DFT results

Compound & Space group & System & Method & Remark & Result \\
\hline
amorphous oxide of In and Zn in the atomic ratio 1:3 & - & Zn atom (neighbours O at 1.95, 1.97 and 2.07 Å; H at 1.71 Å; nearest metal Zn at 2.94 Å; 1.71 Å from the defect) at an O vacancy holding two H (charge 0; as two H on metals; the missing O was bonded to 3 In and 1 Zn; nearest metals In at 2.1 Å, Zn at 2.1 Å, In at 2.2 Å, In at 2.6 Å and Zn at 2.9 Å) & LAK ΔSCF on r2SCAN geometries & not checked against measurements; a learned potential made the glass & Zn 2p chemical shift in binding energy, referenced to the average of all Zn sites in the defect-free film 0.08 eV \\
InGaZnO4 & P2/m & Ti on Ga's site, Ga and Zn ordered in rows, charge +1, atom: Zn with 5 O at 1.95 to 2.46 Å, 3.3 Å from the defect & r2SCAN ΔSCF & such values missed their lab check, which had only other elements & ΔBE(Zn 2p) vs. defect-free bulk 0.45 eV; initial-state term of ΔEB(Zn 2p) (defective minus perfect crystal) 0.48 eV; final-state relaxation contribution to the Zn 2p BE shift from the perfect-lattice value -0.03 eV \\
a-InGaZnO (In:Ga:Zn = 2:1:2) & - & Zn atom (neighbours O at 1.98, 2.02 and 2.08 Å; H at 1.59 Å; nearest metal Ga at 2.78 Å; 1.59 Å from the defect) at an O vacancy holding two H (charge 0; as two H on metals; the missing O was bonded to 2 In, 1 Ga and 1 Zn; nearest metals Zn at 1.9 Å, In at 2.2 Å, Ga at 2.3 Å, In at 2.6 Å and Zn at 3.1 Å) & LAK ΔSCF on r2SCAN geometries & not checked against measurements; a learned potential made the glass; includes a lasting rearrangement of the glass & Zn 2p chemical shift in binding energy, referenced to the average of all Zn sites in the defect-free film 0.72 eV \\
a-InGaZnO (In:Ga:Zn = 2:2:1) & - & Zn atom (neighbours O at 1.88, 1.94, 2.01 and 2.03 Å; nearest metal In at 2.92 Å; 2.66 Å from the defect) at interstitial H (charge +1; as a hydroxyl; nearest metals Ga at 2.3 Å, Ga at 2.4 Å, Ga at 2.6 Å, Zn at 2.7 Å and In at 2.7 Å) & r2SCAN ΔSCF & not checked against measurements; a learned potential made the glass; without the cell's charged background, about 0.2 eV higher per unit of positive charge & Zn 2p chemical shift in binding energy, referenced to the average of all Zn sites in the defect-free film -0.25 eV \\
amorphous Al2O3 on amorphous InGaZn4O7 & - & Zn atom (bonded to 4 O at 1.90 to 2.16 Å and 1 Zn at 2.69 Å; 4.4 Å from the defect's centre; 4.4 Å into the amorphous InGaZn4O7 from the interface) at C on O's site with added H (charge +4; spin moment 1 μB; 1.6 Å into the amorphous InGaZn4O7 from the interface) in a stack & PBEsol ΔSCF on HSE06 geometries & atoms' shifts narrowly missed their lab check; one small model of the interface; the mean of any spin-split line; includes a wider rearrangement of the stack; a lower structure may be missing & Zn 2p binding energy shift relative to the average inside the defect-free amorphous InGaZn₄O₇ 0.89 eV \\
amorphous Ga-Zn oxide (Ga:Zn = 1:1) & - & Zn atom (with a share of the trapped electrons; neighbours O at 1.93, 2.08 and 2.14 Å; nearest metal Ga at 2.41 Å; 3.67 Å from the defect) at interstitial H (charge -1; as a hydroxyl; nearest metals Ga at 2.4 Å, Zn at 2.4 Å, Ga at 2.7 Å, Ga at 2.8 Å and Ga at 2.8 Å) & HSE06 ΔSCF on r2SCAN geometries & not checked against measurements; a learned potential made the glass; metals trap two of the electrons, and in HSE06 such forms are almost never as stable as charge +1; includes a lasting rearrangement of the glass; without the cell's charged background, about 0.2 eV higher per unit of positive charge & Zn 2p chemical shift in binding energy, referenced to the average of all Zn sites in the defect-free film -0.48 eV \\
amorphous In-Ga-Zn oxide (In:Ga:Zn = 4:1:1) & - & Zn atom (neighbours O at 1.98, 1.99 and 2.01 Å; H at 1.61 Å; nearest metal In at 2.77 Å; 1.61 Å from the defect) at interstitial H (charge -1; as H on metal; nearest metals Zn at 1.6 Å, In at 1.8 Å, In at 3.0 Å, Ga at 3.2 Å and In at 3.2 Å) & HSE06 ΔSCF on r2SCAN geometries & not checked against measurements; a learned potential made the glass; usually not the lowest form at this charge; without the cell's charged background, about 0.2 eV higher per unit of positive charge & Zn 2p chemical shift in binding energy, referenced to the average of all Zn sites in the defect-free film -0.15 eV \\
SiO₂ on InGaZnO₄ (both amorphous, model 2) & - & Zn atom (bonded to 4 O at 1.87 to 2.27 Å; 0.8 Å into the amorphous InGaZnO4 from the interface) in a stack & r2SCAN ΔSCF on HSE06 geometries & atoms' shifts narrowly missed their lab check; one small model of the interface & Zn 2p chemical shift from the average binding energy in the bulk-like region of the amorphous InGaZnO₄ 0.44 eV \\
amorphous oxide of In and Zn in the atomic ratio 1:1 & - & Zn atom (neighbours O at 1.96, 1.97 and 2.01 Å; H at 1.75 Å; nearest metal Zn at 2.74 Å; 1.75 Å from the defect) at an O vacancy holding one H (charge +1; as H on metal; the missing O was bonded to 1 In and 3 Zn; nearest metals Zn at 1.9 Å, Zn at 2.0 Å, Zn at 2.2 Å, In at 2.4 Å and Zn at 3.0 Å) & LAK ΔSCF on r2SCAN geometries & not checked against measurements; a learned potential made the glass; without the cell's charged background, about 0.2 eV higher per unit of positive charge & Zn 2p chemical shift in binding energy, referenced to the average of all Zn sites in the defect-free film 0.43 eV \\
amorphous In-Ga-Zn oxide (In:Ga:Zn = 3:1:1) & - & nearest metal to an H on metal at an O vacancy holding one H (charge -1; with two electrons trapped on metals) & HSE06 ΔSCF on r2SCAN geometries & not checked against measurements; a learned potential made the glass; without the cell's charged background, about 0.2 eV higher per unit of positive charge; most sites may ionize in a larger cell; most sites are probably less stable than at charge +1 & Zn 2p XPS binding-energy shift from the element's average in the defect-free film (mean over 5 Zn-occupied sites) 0.04 eV; minimum Zn 2p core-level binding-energy shift over 5 Zn sites (relative to the Zn mean in the defect-free film) -0.35 eV; Eb(Zn 2p, highest of 5 Zn sites) − Eb(Zn 2p, defect-free film mean) 0.90 eV \\
zinc oxide & - & gold atom occupying a zinc lattice site, charge -1, atom: Zn with 4 O at 1.90 to 2.02 Å, 3.9 Å from the defect & r2SCAN ΔSCF & such values missed their lab check, which had only other elements & ΔBE(Zn 2p) vs. defect-free bulk -0.62 eV; initial-state term of ΔEB(Zn 2p) (defective minus perfect crystal) -0.59 eV; final-state relaxation contribution to the Zn 2p BE shift from the perfect-lattice value -0.03 eV \\
a-InGaZnO (In:Ga:Zn = 3:1:2) & - & Zn atom (neighbours O at 1.90, 1.91 and 2.04 Å; H at 1.68 Å; nearest metal Zn at 2.92 Å; 1.68 Å from the defect) at an O vacancy holding one H (charge -1; as H on metal; the missing O was bonded to 3 In and 1 Zn; nearest metals Zn at 1.7 Å, In at 2.1 Å, In at 2.4 Å, In at 2.5 Å and In at 3.5 Å) & HSE06 ΔSCF on r2SCAN geometries & not checked against measurements; a learned potential made the glass; it may ionize in a larger cell; metals trap two of the electrons, and in HSE06 such forms are almost never as stable as charge +1; without the cell's charged background, about 0.2 eV higher per unit of positive charge & Zn 2p chemical shift in binding energy, referenced to the average of all Zn sites in the defect-free film 0.21 eV \\
a-InGaZnO (In:Ga:Zn = 1:1:2) & - & Zn atom (neighbours O at 2.01, 2.03 and 2.07 Å; H at 1.65 Å; nearest metal Zn at 2.63 Å; 1.65 Å from the defect) at an O vacancy holding one H (charge -1; as H on metal; the missing O was bonded to 1 In and 2 Zn; nearest metals Zn at 1.9 Å, Zn at 2.3 Å, Zn at 2.9 Å, In at 2.9 Å and Zn at 3.3 Å) & r2SCAN ΔSCF & not checked against measurements; a learned potential made the glass; it may ionize in a larger cell; metals trap two of the electrons, and in HSE06 such forms are almost never as stable as charge +1; includes a lasting rearrangement of the glass; without the cell's charged background, about 0.2 eV higher per unit of positive charge & Zn 2p chemical shift in binding energy, referenced to the average of all Zn sites in the defect-free film 0.49 eV \\
a-InGaZnO (In:Ga:Zn = 1:3:2) & - & Zn atom (neighbours O at 1.97, 1.97, 2.01 and 2.04 Å; nearest metal Zn at 3.02 Å; 2.65 Å from the defect) at an O vacancy (charge +2; the missing O was bonded to 1 In, 1 Ga and 1 Zn; nearest metals In at 2.2 Å, Ga at 2.5 Å, Zn at 2.7 Å, Zn at 3.0 Å and Ga at 3.8 Å) & r2SCAN ΔSCF & not checked against measurements; a learned potential made the glass; includes a lasting rearrangement of the glass; without the cell's charged background, about 0.2 eV higher per unit of positive charge & Zn 2p chemical shift in binding energy, referenced to the average of all Zn sites in the defect-free film -0.57 eV \\
a-InGaZnO (In:Ga:Zn = 4:2:3) & - & Zn atom (neighbours O at 1.90, 1.97, 2.00 and 2.06 Å; nearest metal Zn at 3.18 Å; 2.22 Å from the defect) at interstitial H (charge +1; as a hydroxyl; nearest metals Zn at 2.2 Å, Zn at 2.6 Å, In at 2.6 Å, In at 2.7 Å and In at 2.8 Å) & r2SCAN ΔSCF & not checked against measurements; a learned potential made the glass; without the cell's charged background, about 0.2 eV higher per unit of positive charge & Zn 2p chemical shift in binding energy, referenced to the average of all Zn sites in the defect-free film 0.03 eV \\
a-InGaZnO (In:Ga:Zn = 1:4:1) & - & Zn atom (neighbours O at 1.97, 2.00, 2.01 and 2.02 Å; nearest metal Zn at 3.04 Å), defect-free, melt-quenched sample 2 & LAK ΔSCF on r2SCAN geometries & not checked against measurements; a learned potential made the glass & Zn 2p chemical shift in binding energy, referenced to the average of all Zn sites in the defect-free film 0.00 eV \\
amorphous oxide of In and Zn in the atomic ratio 2:1 & - & Zn atom (neighbours O at 1.85, 1.92, 2.01 and 2.48 Å; nearest metal Zn at 2.98 Å; 1.92 Å from the defect) at an O vacancy (charge +2; the missing O was bonded to 3 In and 1 Zn; nearest metals Zn at 1.9 Å, In at 2.3 Å, In at 2.6 Å, In at 2.7 Å and In at 3.2 Å) & HSE06 ΔSCF on r2SCAN geometries & not checked against measurements; a learned potential made the glass; without the cell's charged background, about 0.2 eV higher per unit of positive charge & Zn 2p chemical shift in binding energy, referenced to the average of all Zn sites in the defect-free film 0.58 eV \\
rutile SnO2 & P42/mnm & F on O's site next to Zn on Sn's site, charge -1, atom: Zn with 5 O at 1.99 to 2.11 Å and 1 F at 2.37 Å, part of the defect & PBEsol ΔSCF on r2SCAN geometries & such values missed their lab check, which had only other elements & Zn 2p core-level binding energy shift relative to substitutional Zn on the Sn site in charge state -2 0.67 eV \\
amorphous oxide of Ga and Zn in the atomic ratio 1:5 & - & Zn atom (with a share of the trapped electrons; neighbours O at 1.91, 2.05 and 2.37 Å; nearest metal Zn at 2.50 Å; 2.4 Å from the defect) at interstitial H (charge -1; as a hydroxyl; nearest metals Zn at 2.3 Å, Zn at 2.4 Å, Ga at 2.5 Å, Zn at 2.5 Å and Zn at 2.6 Å) & HSE06 ΔSCF on r2SCAN geometries & not checked against measurements; a learned potential made the glass; it may ionize in a larger cell; metals trap two of the electrons, and in HSE06 such forms are almost never as stable as charge +1; includes a lasting rearrangement of the glass; without the cell's charged background, about 0.2 eV higher per unit of positive charge & Zn 2p chemical shift in binding energy, referenced to the average of all Zn sites in the defect-free film -0.29 eV \\
a-InGaZnO (In:Ga:Zn = 1:1:4) & - & Zn atom (with a share of the trapped electrons; neighbours O at 1.94 and 2.06 Å; nearest metal Zn at 2.50 Å; 1.07 Å from the defect) at an O vacancy holding one H (charge -1; as H on metal; the missing O was bonded to 4 Zn; nearest metals Zn at 1.1 Å, Zn at 1.6 Å, Zn at 2.2 Å, Zn at 3.2 Å and Zn at 3.3 Å) & HSE06 ΔSCF on r2SCAN geometries & not checked against measurements; a learned potential made the glass; metals trap two of the electrons, and in HSE06 such forms are almost never as stable as charge +1; includes a lasting rearrangement of the glass; without the cell's charged background, about 0.2 eV higher per unit of positive charge & Zn 2p chemical shift in binding energy, referenced to the average of all Zn sites in the defect-free film 0.33 eV \\
amorphous In-Ga-Zn oxide (In:Ga:Zn = 2:1:1) & - & Zn atom (neighbours O at 1.91, 1.91 and 1.98 Å; H at 1.74 Å; nearest metal Zn at 3.03 Å; 1.74 Å from the defect) at an O vacancy holding one H (charge +1; as H on metal; the missing O was bonded to 3 In and 1 Zn; nearest metals Zn at 1.9 Å, In at 2.1 Å, In at 2.5 Å, In at 2.6 Å and Zn at 3.5 Å) & r2SCAN ΔSCF & not checked against measurements; a learned potential made the glass; without the cell's charged background, about 0.2 eV higher per unit of positive charge & Zn 2p chemical shift in binding energy, referenced to the average of all Zn sites in the defect-free film 0.25 eV \\
a-InGaZnO (In:Ga:Zn = 1:2:1) & - & Zn atom (neighbours O at 1.96, 2.00 and 2.00 Å; H at 1.64 Å; nearest metal Zn at 2.89 Å; 1.64 Å from the defect) at an O vacancy holding two H (charge 0; as two H on metals; the missing O was bonded to 1 Ga and 3 Zn; nearest metals Zn at 1.7 Å, Zn at 1.9 Å, Zn at 1.9 Å, Ga at 2.4 Å and In at 3.5 Å) & LAK ΔSCF on r2SCAN geometries & not checked against measurements; a learned potential made the glass; includes a lasting rearrangement of the glass & Zn 2p chemical shift in binding energy, referenced to the average of all Zn sites in the defect-free film 0.50 eV \\
a-InGaZnO (In:Ga:Zn = 5:1:6) & - & Zn atom (neighbours O at 1.98, 2.07, 2.08 and 2.15 Å; H at 1.75 Å; nearest metal In at 2.97 Å; 1.75 Å from the defect) at an O vacancy holding two H (charge 0; as two H on metals; the missing O was bonded to 2 In and 1 Ga; nearest metals Ga at 1.8 Å, In at 2.1 Å, Zn at 3.0 Å, In at 3.2 Å and Zn at 3.4 Å) & r2SCAN ΔSCF & not checked against measurements; a learned potential made the glass; includes a lasting rearrangement of the glass & Zn 2p chemical shift in binding energy, referenced to the average of all Zn sites in the defect-free film -0.04 eV \\
amorphous oxide of In and Zn in the atomic ratio 1:2 & - & nearest metal to an H on metal at an O vacancy holding two H (charge 0) & HSE06 ΔSCF on r2SCAN geometries & not checked against measurements; a learned potential made the glass & Zn 2p XPS binding-energy shift from the element's average in the defect-free film (mean over 4 Zn-occupied sites) 0.03 eV; minimum Zn 2p core-level binding-energy shift over 4 Zn sites (relative to the Zn mean in the defect-free film) -0.29 eV; Eb(Zn 2p, highest of 4 Zn sites) − Eb(Zn 2p, defect-free film mean) 0.31 eV; dispersion (1 s.d.) of zinc 2p core-level shifts among the 4 such sites occupied by zinc 0.25 eV \\
amorphous HfO₂ film on amorphous InGaZn₄O₇ & - & Zn atom (bonded to 4 O at 1.90 to 2.04 Å; 2.5 Å from the defect's centre; 2.0 Å into the amorphous InGaZn4O7 from the interface) at an O vacancy with added 2 H (charge +2; 0.1 Å into the amorphous InGaZn4O7 from the interface) in a stack & r2SCAN ΔSCF on HSE06 geometries & atoms' shifts narrowly missed their lab check; one small model of the interface; includes a wider rearrangement of the stack & EB(Zn 2p, with defect) − EB(Zn 2p, same atom without defect) 0.42 eV \\